Simulation summary

Substitutional aluminum on the magnesium site complexed with a vacant magnesium site in B1 magnesia (charge +1, spin 1, about C2v symmetry, nucleus: O with 6 Mg at 2.08 to 2.16 Å, 2.93 Å from the atom with the most spin, mean of 4 alike) was studied in HSE06, where its atomic p spin population ρp (PAW sphere) equals 0.026 electrons. Within HSE06, substitutional yttrium on the aluminum site complexed with a vacant aluminum site in wurtzite aluminum nitride (charge -2, spin 1/2, about Cs symmetry, nucleus: N with 3 Al at 1.80 to 1.82 Å, 3.44 Å from the atom with the most spin, mean of 2 alike) is found to have an atomic p spin population ρp (PAW sphere) of 0.011 electrons.